Computed values

Mo2ReSi [P42/mmc], (110) surface; RPBE (remark: on (110), next to Mo and Re); barrier to splitting gaseous N2 in RPBE: 0.28 eV; barrier to splitting adsorbed N2 in RPBE: 0.61 eV; transition-state energy for splitting N2 in RPBE: 0.28 eV; energy of N2's fragments side by side in RPBE: 0.08 eV
La3GaO (100) [Pm-3m]; RPBE (remark: on the La2O side of (100), with the saddle 0.96 eV below the gas); barrier to splitting gaseous N2 in RPBE: 0.00 eV
Sc4Rh3Sn (001) [Amm2]; RPBE (remark: on the second side of (001), next to Rh and Sc); barrier to splitting gaseous N2 in RPBE: 0.99 eV
Co4Ni16OsPt19 (121) [I4/m]; RPBE (remark: on the Co2Ni8OsPt9 side of (121), next to Ni, Os and Pt); barrier to splitting gaseous N2 in RPBE: 1.74 eV; barrier to splitting adsorbed N2 in RPBE: 2.27 eV; transition-state energy for splitting N2 in RPBE: 1.74 eV; energy of N2's fragments side by side in RPBE: 0.33 eV
Sc2Co3Ga (0001) [R-3m]; RPBE (remark: on (0001)); barrier to splitting gaseous N2 in RPBE: 0.00 eV
ZrNiSi (101) [Pnma]; RPBE (remark: on (101), next to Ni and Zr); barrier to splitting gaseous N2 in RPBE: 0.40 eV
Ca2NiCu2 [Cmcm], (010) surface; RPBE (remark: on (010), next to Ca and Ni); barrier to splitting gaseous N2 in RPBE: 0.97 eV; barrier to splitting adsorbed N2 in RPBE: 1.27 eV; transition-state energy for splitting N2 in RPBE: 0.97 eV; energy of N2's fragments side by side in RPBE: 0.09 eV
ScRu2Sn (110) [Fm-3m]; RPBE (remark: on (110), next to Ru and Sc); barrier to splitting gaseous N2 in RPBE: 1.02 eV; barrier to splitting adsorbed N2 in RPBE: 2.02 eV; transition-state energy for splitting N2 in RPBE: 1.02 eV; energy of N2's fragments side by side in RPBE: 0.68 eV
MoMnP (11-21) [P-62m]; RPBE (remark: on the MoP side of (11−21), next to Mn and Mo); barrier to splitting gaseous N2 in RPBE: 0.57 eV; barrier to splitting adsorbed N2 in RPBE: 0.88 eV; transition-state energy for splitting N2 in RPBE: 0.57 eV
Y3Ru4Al12 (10-10) [P63/mmc]; RPBE (remark: on the YAl2 side of (10−10), next to Ru and Y); barrier to splitting gaseous N2 in RPBE: 0.59 eV; barrier to splitting adsorbed N2 in RPBE: 1.29 eV; transition-state energy for splitting N2 in RPBE: 0.59 eV
Sc3SiTe2 [C2/m], (131) surface; RPBE (remark: on (131), next to Sc and Si); barrier to splitting gaseous N2 in RPBE: 0.96 eV; energy of N2's fragments side by side in RPBE: -1.71 eV
Er3Co2Ge3 (010) [Cmcm]; RPBE (remark: on (010), nearest to Ge); barrier to splitting gaseous N2 in RPBE: 0.94 eV; barrier to splitting adsorbed N2 in RPBE: 1.17 eV; transition-state energy for splitting N2 in RPBE: 0.94 eV; energy of N2's fragments side by side in RPBE: -0.78 eV